Simulation summary

* bare RuAl(110) following nitrogen adsorption, 1.0 × 10¹⁴ cm⁻² N added, 1.00 nm² cell: r²SCAN+rVV10 (remark: r2SCAN+rVV10's magnetism here may be an artefact; this method missed its lab check on level shifts) work function 4.94 eV, change in work function from the unmodified surface 0.11 eV
* aqueous conversion of [Ru(C6H5O7)(H2O)3] (octahedral, doublet, ligand bound by 1 alcohol O and 2 carboxyl O, protonated at carboxyl O) to [Ru(C6H5O7)(H2O)4] (octahedral, doublet, ligand bound by 1 alcohol O and 1 carboxyl O, protonated at carboxyl O), balanced by liquid water; ligand, in any protonation state: citrate: PBE0-D3(BJ)/SMD//B3LYP-D4 with no outer waters (remark: not checked against measurements) standard Gibbs energy change at 25 °C 31.8 kJ/mol